r²SCAN run on Ag3Sn (space group P63/mmc, No. 194), (10-10) plane strained biaxially by -1.6% finished: energy difference ΔE with respect to the unstrained lattice = 3.332 meV per atom, mean in-plane normal stress in the tension-positive convention = -1.891 GPa
r2SCAN+D3(BJ) run on SnS2 (space group R-3m, No. 166), under an applied pressure of 4 GPa finished: (V − V0)/V0 = -9.123 %